Simulation summary

Q: What does ωB97X-D3(BJ) give for the transition state of the gas-phase silylation Ni(CH2CHCH2)Cp + Si2H6 → Ni(SiH3)Cp + SiH3CH2CHCH2 (singlet pathway)?
A: The Si-C distance (forming bond) is 2.05 Å and the Si-C Mayer bond order (forming bond) is 0.68.

Q: What does RPBE//r²SCAN+rVV10 give for the ligand transfer F* + Sn(acac)2 → acac* + SnF(acac), which hands acac to the added Al atom (originally bonded to 5 F) on α-AlF3(01-12) with one added AlF3 unit (1.92 nm² cell) (remark: not checked against measurements; the product has a lower form)?
A: The reaction energy (from the separated reactants to the separated products) is -0.33 eV and the desorption energy of the gaseous product is 0.73 eV.

Q: What does B2GP-PLYP-D3(BJ)//ωB97X-D3(BJ) give for the gas-phase dissociation AlMe2(OiPr) → AlMe(OiPr) + CH3 (remark: not checked against measurements)?
A: The bond dissociation energy at 0 K is 3.45 eV.

Q: What does r²SCAN+rVV10 give for a full inhibitor layer of octylphosphonic acid (bound by OctPO3H2 → PC8H18O3* + ½ H2) on clean (110) surface of molybdenum (5.9 molecules per nm² in a 1.54 nm² surface cell)?
A: The diameter of the widest opening once the most weakly held molecule is removed is 0.3 Å, the fraction of the surface covered by the molecules' van der Waals spheres is 1, the diameter of the widest opening is 0.0 Å and the mean height of the molecules' top atoms above the surface is 13.7 Å.

Task: estimate the DFT (PBEsol) result for Rh2/Ru(0001) (lowest-energy structure found, unreacted with the surface) (remark: the same calculation in r2SCAN+rVV10 missed its lab check; a cluster changed between flat and heaped in this method).
Answer: binding energy per atom against isolated adatoms (positive if bound) 0.18 eV, energy to detach one atom as an isolated adatom 0.35 eV, energy per atom relative to the bulk metal 0.78 eV and binding energy per atom against free atoms (positive if bound) 5.89 eV

Q: What does r²SCAN+rVV10 give for a surface O atom (bonded to Si, and to Mo of the adsorbate; 0.3 Å below the adsorbate-free surface's top heavy atom) beside the adsorbed product of the step O-MoCl2(OH)2* + H2O → O-MoCl(OH)3* + HCl (earlier: MoCl5 binds at O-H and loses Cl as HCl, then H2O replaces the grafted group's Cl with OH, releasing HCl (twice)) on hydroxylated α-cristobalite SiO2(101) (single silanols, 4.9 OH/nm²) (surface coverage 0.61 nm⁻²) (remark: the product may have lower forms)?
A: The bond length O-Si is 1.60 Å and the bond length O-Mo (to the adsorbate) is 1.96 Å.

Q: What does B2GP-PLYP-D3(BJ)//ωB97X-D3(BJ) give for the OH⁻ + WO2 fragmentation channel in DEA to gaseous WO2(OH) (remark: not checked against measurements)?
A: The thermochemical threshold energy at 0 K is 3.59 eV.

Q: What does r²SCAN on HSE06 geometries give for Ni on Ga's site in beta-Ga2O3 [C2/m] (charge 0, spin 1/2, on the Ga site with 6 O at a mean 2.00 Å, about C1 symmetry, nucleus: O with 3 Ga at 1.88 to 2.12 Å and 1 Ni at 1.97 Å, 1.97 Å from the atom with the most spin)?
A: The quadrupole coupling eQVzz/h of ¹⁷O is -3.03 MHz and the net spin on the atom (in its Voronoi cell) is -0.003 electrons.